{"formula": "Ca2AuN", "sg": "R-3m", "xc": "HSE06 hybrid DFT", "remark": "doubtful: the k-points may have missed a band edge, or a crossing of bands", "computed band gap [eV]": 1.26}
{"formula": "hexagonal LuAuO₂", "sg": "P6₃/mmc", "xc": "GGA-PBEsol", "remark": "without LO-TO splitting", "highest zone-center phonon [cm⁻¹]": 689}
{"formula": "1T-platinum disulfide", "case": "(101̄0) in-plane biaxial strain of -1.5%", "xc": "HSE06+D3", "lowest optical phonon at the zone centre (negative if imaginary) [cm⁻¹]": 328.3}
{"formula": "tetragonal MoPt", "sg": "P4/mmm", "xc": "GGA-PBEsol", "remark": "without LO-TO splitting", "highest zone-center phonon [cm⁻¹]": 190}
{"formula": "hexagonal ZrTa₂SiC₂", "sg": "P6₃mc", "xc": "r2SCAN meta-GGA", "volume [Å³ per atom]": 13.5}
{"formula": "cubic discandium carbide", "sg": "Fd3̄m", "xc": "r2SCAN meta-GGA", "volume [Å³ per atom]": 17.7}
{"formula": "rhombohedral In₄GaP₂Sb₃", "sg": "R3m", "case": "(0001) in-plane biaxial strain of +2.4%", "xc": "GGA-PBEsol", "lowest optical phonon at the zone centre (negative if imaginary) [cm⁻¹]": 27.02}
{"formula": "trigonal SrLaAg₂Ga₂", "sg": "P3̄m1", "case": "+1.2% uniaxial strain parallel to [112̄0]", "xc": "HSE06 hybrid DFT", "lowest optical phonon at the zone centre (negative if imaginary) [cm⁻¹]": 72.57}
{"formula": "monoclinic InAl₃BiAs₃", "sg": "Pm", "xc": "GGA-PBEsol", "remark": "without LO-TO splitting", "highest zone-center phonon [cm⁻¹]": 350}
{"formula": "HgZn3S3Se", "sg": "R3m", "xc": "B3LYP", "bulk modulus [GPa]": 59}
{"formula": "orthorhombic NiYSe", "sg": "Amm2", "xc": "GGA-PBEsol", "formation energy [eV per atom]": -1.13}
{"formula": "TiW2TaSi4", "sg": "Pmm2", "xc": "vdW-DF2", "remark": "doubtful", "density of states within about 0.2 eV of the Fermi level [states/eV per atom]": 0.557}
{"formula": "tetragonal Cs₂MoBr₅", "sg": "P4/mmm", "xc": "DFT-LDA", "remark": "not the ground state", "density of states within about 0.2 eV of the Fermi level [states/eV per atom]": 0.463, "spin polarisation near the Fermi level [%]": 100, "largest spin moment on one atom [μB]": 2.277}
{"formula": "orthorhombic ordered Mg₀.₅Hg₀.₅Te", "sg": "Pmn2₁", "case": "under 3 GPa", "xc": "PET-MAD-S 1.6 (machine-learned potential)", "lowest optical phonon at the zone centre (negative if imaginary) [cm⁻¹]": 16.14}
{"formula": "monoclinic strontium peroxide", "sg": "C2/c", "case": "(001) in-plane biaxial strain of -0.75%", "xc": "DD-RSH-CAM", "computed band gap [eV]": 7.33}
{"formula": "TiB", "sg": "Pnma", "xc": "r2SCAN meta-GGA", "elastic Debye temperature [K]": 985.6, "experiment": "Debye temperature = 662 K (calorimetric, traces of TiB2, low-temperature specific heat)"}